Calculated properties

Wulff shape of brookite (Pbca) TiO2, long axis a, with water at a chemical potential of -1.0 eV from a free molecule's energy at 0 K, built from the faces (001), (010), (100), (111), (210) / r2SCAN+rVV10 (remark: not checked against measurements) / fractional surface area of the (210) facets 40 % / fractional surface area of the (111) facets 50 % / fractional surface area of the (001) facets 6 % / fractional surface area of the (010) facets 4 % / fractional surface area of the (100) facets 0.0 %